Simulation summary

gas-phase reaction Co(Me-amd)2 + H2O → Co(OH)(Me-amd) + HMe-amd, Me-amd: N,N'-dimethylacetamidinato; ωB97M-V//PBE0-D3(BJ) (remark: not checked against measurements; a ground state's spin is unsure); Gibbs free energy of reaction at 500 K and 1 bar: 30 kJ mol⁻¹; Gibbs free energy of reaction at 700 K and 1 bar: 18 kJ mol⁻¹
gas-phase reaction HfI4 + NH3 → HfI3(NH2) + HI; ωB97M-V//PBE0-D3(BJ) (remark: not checked against measurements); Gibbs free energy of reaction at 500 K and 1 bar: 33 kJ mol⁻¹; Gibbs free energy of reaction at 700 K and 1 bar: 24 kJ mol⁻¹